1. amorphous SiO2 with 4.1 OH per nm², band of the bend of OH bonded to Si (the lower in wavenumber of 2 such; 4 modes per cell) at the reacting site before the step O-H* + SiMe3Cl → O-SiMe3* + HCl, 1.5 nm² cell: rev-vdW-DF2 (remark: not checked against measurements; one small patch, and a learned potential made the glass) IR intensity per cell with the field normal to the surface 140 km/mol
2. Si(110) slab with H atoms on the remaining surface sites, band of the Si-H stretch of SiH bonded to Ge and two Si (one mode per cell) at the reacting site after the step SiH2Cl2(g) → SiHCl2* + H* (at two bonded surface atoms (bare Ge and bare Ge)), simulation cell of 1.3 nm²: DFT-PBEsol (remark: not checked against measurements; the product may have lower forms) IR intensity per cell with the field normal to the surface 0.4 km/mol